First-principles data

O3Sr2Zn [Pnma], (100) plane strained biaxially by +2% | r2SCAN | cell parameter a 7.104 Å | unit-cell parameter b 3.555 Å | unit-cell edge length c 14.20 Å | mass density 5.347 g/cc | mean NN distance 2.168 Å | minimum first-shell distance around O 1.953 Å
magnesium iodide (MgI2) [P63mc] | rev-vdW-DF2 (remark: without LO-TO splitting) | highest-frequency Γ mode without LO–TO splitting 285 cm-1
Rb2NaTa3O9 [P-3m1], on the lattice of K2NaTa3O9 | r2SCAN+D3(BJ)-ATM | calculated smallest direct gap 2.886 eV
ScTiGe [P4/nmm] | PBEsol+DMFT | calculated energy band gap 0.0 eV